compound & space group & case & theory & result \\
\hline
InGaNSb & R3m & - & PW91 & density of states within about 0.2 eV of the Fermi level 0.227 states/eV per atom \\
molybdenum mononitride (MoN) & I4/mmm & (110) face, 8.0 Å thin film & DFT (PBE) & density of states within about 0.2 eV of the Fermi level 0.507 states/eV per atom \\
GeTe3S & Cm & sheet, 2 layers & DFT-LDA & density of states within about 0.2 eV of the Fermi level 0.302 states/eV per atom \\
ordered Sn0.6Ge0.4 & P4/mbm & (100) face, 4.0 Å thin film & WC & density of states within about 0.2 eV of the Fermi level 0.461 states/eV per atom \\
NbWSi4 & Cmmm & (100) surface, 9.1 Å film & DFT (PBEsol) & density of states within about 0.2 eV of the Fermi level 0.562 states/eV per atom \\
MnFeCo & I4mm & (100) surface, 5.6 Å film & r2SCAN meta-GGA & density of states within about 0.2 eV of the Fermi level 0.710 states/eV per atom; spin polarisation near the Fermi level -34.18 %; largest spin moment on one atom 3.941 μB \\
CoNiSi2 & - & (010) film, about 12 Å thick (on the ordered crystal's own axes), with Pt for the outermost Co & r2SCAN meta-GGA & density of states within about 0.2 eV of the Fermi level 0.415 states/eV per atom \\
NbPSe & Immm & (001) face, 18.6 Å thin film & DFT-LDA & density of states within about 0.2 eV of the Fermi level 0.528 states/eV per atom \\